At the r2SCAN+rVV10 level, the reaction S-S + HCl → S-Cl + H-S of one molecule with one S-S bond in GeS$_2$ (amorphous) (at one 2.06 Å bond picked as typical, with the attacked S bonded to 1 S and 1 Ge, and the leaving S to 1 S and 1 Ge at an angle of 94° to the bond, in the product) (remark: a learned potential made the glass) shows a separation between the attacked S and the departing S of 2.81 Å, a separation between the S under attack and the incoming molecule's Cl of 2.09 Å, a Cl(molecule)–H(transferred) distance of 5.14 Å and a S···H distance (leaving atom to transferred atom) of 1.35 Å.